Calculated properties

Compound  Space group  System  Functional  r2SCAN+U+V max. site moment [μ_B]
TiOCl  Pmmn, #59  element: Ti  r2SCAN+U+V (U and V by linear response)  0.70
RbVWBr6  P3m1  element: W  r2SCAN+U+V (U and V by linear response)  2.60
Mn2CrCl6  Pnnm, #58  element: Cr  r2SCAN+U+V (U and V by linear response)  4.51
KVMoF6  Cm  element: V  r2SCAN+U+V (U and V by linear response)  2.30
FeWCl6  Cc, #9  element: W  r2SCAN+U+V (U and V by linear response)  4.09
BaCaTc2O6  Pmc21  element: Tc  r2SCAN+U+V (U and V by linear response)  1.66